LaAg6Al2 [P4/mmm], Ge_{Al}, 1 in 8 by HSE => substitution energy -0.38 eV
Sn4As3S [Cmmm], v_{As}× (site 2 of 2), 32-atom cell, from the pure elements by vdW-DF2 (remark: doubtful: it includes the strain energy of another functional's geometry) => E_form -0.10 eV
Mg2LaPd [Cmcm] by HSE (remark: doubtful: it includes the strain energy of another functional's geometry) => E_form -0.63 eV/atom
Sc2InAlC [P4/mmm], Sn_{In}, 1 in 6 by r2SCAN+SOC (remark: doubtful: it includes the strain energy of another functional's geometry) => substitution energy -0.22 eV
MgNiO3 [R-3], (0001) slab, 9.0 Å film by DFT-LDA => conduction band minimum below the vacuum level 6.65 eV
Fe5Sn [P-3m1] by PBEsol+DMFT => largest persistent d-electron local moment in the paramagnet 2.364 μB, largest instantaneous d-shell magnetic moment 2.637 μB
NaRaIrH6 [F-43m], (110) surface, 11.2 Å film by HLE17 => conduction band minimum below the vacuum level 1.69 eV
alpha-BaZrP2O8 [C2/m], neutral O interstitial, 36-atom cell, from the pure elements by SevenNet-l3i5 (machine-learned potential) => E_form 1.75 eV
rutile GeO2 [P42/mnm], Co substituting for Ge, 1 in 16 by HSE => cell parameter a 4.422 Å, unit-cell edge length c 2.854 Å, ⟨d⟩ from the doped site to its 6 NNs 1.892 Å, relative variation of the volume per atom 0.334 %
BaGaAlTe4 [P4/nbm] by GGA-PBEsol => elastic Debye temperature θ_D 168.0 K
Cr23C6 [Fm-3m], Si_{C}, 1 in 6 by SCAN => electronic density of states near the Fermi level (within about 0.4 eV) 0.823 states/eV per atom
YInI6 [C2], 2D sheet, 1 layer by HISS => E_vac − E_VBM 7.52 eV
PbCuF4 [C2/m], (010) slab, 8.6 Å film by HSE => magnetic moment per atom 0.17 Bohr magnetons per atom
Y2CuGa [P4/mmm], (110) slab, 4.9 Å film by r2SCAN+SOC => work function 3.28 eV
Nb2FePd [P4/mmm] by MACE-MPA-0 (machine-learned potential) => compression modulus 176 GPa
ZrTa4C5 [I4/mmm] by PET-OMAD-S (machine-learned potential) (remark: without LO-TO splitting) => highest optical phonon frequency at Γ 651 cm-1
RbMgRhCl6 [P312] by HSE => E_form -1.55 eV/atom
K2Rh2SeS3 [Cm] by HSE => D_calc 4.587 g cm⁻³, average distance from each atom to its closest neighbor 2.596 Å, cell parameter a 15.51 Å, cell parameter along the b axis 3.684 Å, unit-cell edge length c 6.379 Å, conventional unit cell angle β 114.2 deg
ZrFeGa5 [P4/mmm], neutral Ga vacancy (12-fold site), 28-atom cell, from the pure elements by r2SCAN-L (remark: doubtful: it includes the strain energy of another functional's geometry) => E_form 0.63 eV
TaCo2Ni [I-4m2], (100) slab, 5.4 Å film by r²SCAN (remark: doubtful) => work function 4.56 eV
Ga8Te3Se4S [P1], As_{Te} (site 1 of 3), 1 in 6 by rVV10 (remark: doubtful) => substitution energy 0.59 eV
Mg2GaGe [P21/m], (010) slab, 6.0 Å film by r2SCAN+SOC => electronic density of states near the Fermi level (within about 0.2 eV) 0.295 states/eV per atom
FeSi-type cobalt monosilicide, Cd_{Si}, 1 in 16 by PET-OMat-S (machine-learned potential) => substitution energy 2.88 eV
Sr2ZnGeN [P21/m], (010) slab, 3.8 Å film by HSE => calculated band gap E_g 0.91 eV
MnFe2Al [F-43m] by r2SCAN+rVV10 => electronic density of states near the Fermi level (within about 0.4 eV) 0.887 states/eV per atom, spin polarization near E_F 0.04 %, maximum local spin moment 3.339 μB
MgNiN [P4/mmm], (110) slab, 11.0 Å film by DFT-LDA => magnetic moment per atom 0.03 Bohr magnetons per atom
Nb2FePtSn2 [I-42d] by HSE => V/N 18.6 Å³ per atom
Mg2CoSn [P63/mmc], (0001) slab, 8.6 Å film by HSE => work function 3.02 eV
YP5 [P21/m], Ca substituting for Y, 1 in 6 by optB88-vdW (remark: doubtful: it includes the strain energy of another functional's geometry) => substitution energy 1.24 eV
HfZrNbS6 [P312], 2D sheet, 2 layers by vdW-DF-cx => work function 5.53 eV
Mg5Zn3O8 [P2/m] by r2SCAN+D3(BJ) => calculated largest E_g near the Fermi energy 3.801 eV, calculated E_LUMO − E_HOMO 3.801 eV
Sr4YSe5 [I4/m], Hf_{Sr}, 1 in 16 by N12 => substitution energy 3.09 eV